Simulation summary

Compound, Symmetry, Theory, Remark, ΔH_mix relative to Ag2Al (Cmcm) and Zn2Al (Cmcm) [meV/atom]
Zn5Ag3Al4 intermetallic, #8, SevenNet-l3i5 (machine-learned potential), doubtful: the cell and its end members may not have kept one structure, -14.26